Simulation summary

HSE06 ΔSCF predicts that an O atom (bonded to 2 Hf at 2.08 Å and 1 La at 2.57 Å; 0.3 Å into the amorphous La2O3 from the interface) in a stack of bilayer of a-La2O3 on top of a-HfO2 (remark: atoms' shifts narrowly missed their lab check; one small model of the interface) has a core-level O 1s binding-energy shift (relative to the mean line inside the amorphous La2O3) of 1.01 eV.
PBEsol ΔSCF on HSE06 geometries gives an O atom (bonded to 1 Ge at 1.73 Å and 2 Hf at 2.11 to 2.37 Å; 1.1 Å into the amorphous HfO2 from the interface) in a stack of HfO2/Ge(001) (remark: atoms' shifts narrowly missed their lab check; one small model of the interface) a core-level O 1s binding-energy shift (relative to the mean line inside the amorphous HfO2) of 0.07 eV, an initial-state part of the O 1s shift (relative to the mean line inside the amorphous HfO2) of 0.34 eV and a final-state (screening) part of the O 1s shift (relative to the mean line inside the amorphous HfO2) of -0.27 eV.
PBEsol ΔSCF on r2SCAN+rVV10 geometries predicts that an O atom (bonded to S, and to Mo of the surface; one of 2 alike) of intact adsorbed MeSO3H on bare Mo(110) surface (coverage 0.89 per nm²) (remark: not checked against measurements; at best metastable, as a reacted form is lower) has a core-level O 1s binding-energy shift (relative to O bonded to S in gaseous MeSO3H, after adding the adsorbate-free surface's work function) of -0.63 eV.
HSE06 ΔSCF predicts that an O atom (bonded to 2 Si at 1.59 to 1.63 Å with an angle of 147°; 3.0 Å into the amorphous SiO2 from the SiO2/HfO2 interface nearest the channel's lower face) in a stack of HfO2/SiO2 on Si(001) (model 2) (remark: atoms' shifts narrowly missed their lab check; one small model of the interface) has a core-level O 1s binding-energy shift (relative to the mean line inside the amorphous SiO2 on the channel's upper face) of -0.15 eV.
HSE06 ΔSCF predicts that an O atom (bonded to 2 Zr at 1.97 to 2.00 Å with an angle of 144°; 6.2 Å from the defect's centre; 5.1 Å into the amorphous ZrO2 from the interface) at an O vacancy (charge 0; 1.7 Å into the amorphous ZrO2 from the interface) in a stack of amorphous ZrO2 on amorphous Al2O3 (remark: atoms' shifts narrowly missed their lab check; one small model of the interface) has a core-level O 1s binding-energy shift (relative to the same atom without the defect) of 0.00 eV.
HSE06 ΔSCF on r2SCAN geometries predicts that an O atom (neighbours In at 2.14 Å (which has 5 O), In at 2.18 Å (6 O), In at 2.29 Å (4 O), In at 2.34 Å (6 O); 2.76 Å from the defect) at an O vacancy (charge 0; the missing O was bonded to 3 In; nearest metals In at 1.7 Å, In at 2.0 Å, In at 2.1 Å, In at 3.7 Å and In at 3.7 Å) in amorphous In-Ga oxide (In:Ga = 3:1) (remark: not checked against measurements; a learned potential made the glass; the structure isn't a minimum in HSE06; it may ionize in a larger cell) has a core-level O 1s binding-energy shift (relative to its element's mean in the defect-free film) of -0.08 eV.
HSE06 ΔSCF on r2SCAN geometries gives an O atom (neighbours Zn at 2.00 Å (which has 4 O), Zn at 2.05 Å (4 O), In at 2.11 Å (6 O), In at 2.15 Å (5 O)) in InGaZnO4 in a low-density amorphous state at 4.75 g/cm³ (defect-free, quenched sample 6) (remark: not checked against measurements; a learned potential made the glass) a core-level O 1s binding-energy shift (relative to its element's mean in the defect-free film) of -0.26 eV.
PBEsol ΔSCF on r2SCAN geometries gives a substitutional Bi impurity at the Ga site in monoclinic Ga2O3 (charge 0, on the Ga site with 6 O at 1.94 to 2.07 Å, atom: O with 2 Ga at 1.81 Å and 1 Bi at 2.22 Å, 2.2 Å from the defect) (remark: such values missed their lab check) a core-level O 1s binding-energy shift (relative to the same site in the perfect crystal) of -0.52 eV and a core-level O 1s binding-energy shift (relative to the mean over O's sites in the perfect crystal) of -0.41 eV.
HSE06 ΔSCF on r2SCAN+rVV10 geometries predicts that an O atom (in a molecule with no bond to the surface; bonded to H and C; donating an H bond to O) of intact adsorbed EtCOOH on α-cristobalite SiO2(101) surface with 4.9 single silanol groups per nm² (coverage 0.61 per nm²) (remark: not checked against measurements) has a core-level O 1s binding-energy shift (relative to O bonded to H and C in gaseous EtCOOH) of -0.67 eV.
r2SCAN ΔSCF on r2SCAN+rVV10 geometries gives an O atom (in C3H9HfO3; bonded to C and Hf; one of 3 alike) of the adsorbed product of the step Si-H* + Hf(OMe)4 → Si-Hf(OMe)3* + MeOH on H-terminated Si(100)-(2×1) (one H per dimer atom) (coverage 0.85 per nm²) (remark: not checked against measurements; the product may have lower forms) a core-level O 1s binding-energy shift (relative to O bonded to C and Hf in gaseous Hf(OMe)4) of -0.18 eV, an initial-state part of the O 1s shift (relative to O bonded to C and Hf in gaseous Hf(OMe)4) of 1.23 eV and a final-state (screening) part of the O 1s shift (relative to O bonded to C and Hf in gaseous Hf(OMe)4) of -1.41 eV.
r2SCAN ΔSCF predicts that a random atom in amorphous In-Ga oxide (In:Ga = 1:1) (defect-free) (remark: not checked against measurements; a learned potential made the glass) has a core-level O 1s binding-energy shift (relative to its element's mean in the defect-free film, mean over the 3 sites where it's bonded to 3 In) of -0.59 eV, a core-level O 1s binding-energy shift (relative to its element's mean in the defect-free film, mean over the 5 sites where it's bonded to 3 In and 1 Ga) of 0.19 eV and a core-level O 1s binding-energy shift (relative to its element's mean in the defect-free film, mean over the 8 sites where it's bonded to 1 In and 2 Ga) of 0.24 eV.
r2SCAN ΔSCF gives an O atom (of a hydroxyl; neighbours In at 2.16 Å (which has 6 O), In at 2.16 Å (6 O), Zn at 2.39 Å (5 O); H at 0.985 Å; 0.98 Å from the defect) at interstitial H (charge +1; as a hydroxyl; nearest metals Zn at 2.2 Å, In at 2.5 Å, In at 2.6 Å, In at 2.7 Å and In at 2.9 Å) in amorphous In-Ga-Zn-O (In:Ga:Zn = 10:1:1) (remark: a learned potential made the glass; without the cell's charged background, about 0.2 eV higher per unit of positive charge) a core-level O 1s binding-energy shift (relative to its element's mean in the defect-free film) of 0.99 eV.
r2SCAN ΔSCF predicts that an O atom (neighbours Ga at 1.84 Å (which has 4 O), Ga at 1.86 Å (4 O), Ga at 2.03 Å (5 O); 2.8 Å from the defect) at interstitial H (charge -1; as H on metal; nearest metals Ga at 1.6 Å, Zn at 1.8 Å, Ga at 2.9 Å, Ga at 3.2 Å and Zn at 3.2 Å) in amorphous oxide of Ga and Zn in the atomic ratio 2:1 (remark: not checked against measurements; a learned potential made the glass; usually not the lowest form at this charge; includes a lasting rearrangement of the glass; without the cell's charged background, about 0.2 eV higher per unit of positive charge) has a core-level O 1s binding-energy shift (relative to its element's mean in the defect-free film) of 0.22 eV.
PBEsol ΔSCF on HSE06 geometries gives an O atom (bonded to 2 Ge at 1.75 to 1.79 Å with an angle of 135°; 0.6 Å into the amorphous GeO2 from the interface) in a stack of GeO2/Ge(111) (remark: atoms' shifts narrowly missed their lab check; one small model of the interface) a core-level O 1s binding-energy shift (relative to the mean line inside the amorphous GeO2) of -0.99 eV, an initial-state part of the O 1s shift (relative to the mean line inside the amorphous GeO2) of -0.16 eV and a final-state (screening) part of the O 1s shift (relative to the mean line inside the amorphous GeO2) of -0.83 eV.
r2SCAN ΔSCF on HSE06 geometries gives an O atom (bonded to 2 Al at 1.84 to 1.85 Å and 1 In at 2.13 Å; 3.7 Å from the defect's centre; 1.6 Å into the amorphous Al2O3 from the interface) at an O vacancy with added 2 H (charge +4; 0.3 Å into the amorphous InGaZn4O7 from the interface) in a stack of bilayer of a-Al2O3 on top of a-InGaZn4O7 (remark: atoms' shifts narrowly missed their lab check; one small model of the interface; includes a wider rearrangement of the stack; atoms move off their sites; the passivant doesn't stay bonded at the defect) a core-level O 1s binding-energy shift (relative to the same atom without the defect) of 0.96 eV.
r2SCAN ΔSCF on HSE06 geometries gives an O atom (bonded to 2 Si at 1.62 to 1.69 Å and 1 Hf at 2.40 Å; 2.5 Å from the defect's centre; 0.8 Å into the amorphous SiO2 from the interface) at an O vacancy with added F (charge +1; 0.1 Å into the amorphous HfO2 from the interface) in a stack of bilayer of a-HfO2 on top of a-SiO2 (remark: atoms' shifts narrowly missed their lab check; one small model of the interface) a core-level O 1s binding-energy shift (relative to the same atom without the defect) of 0.73 eV.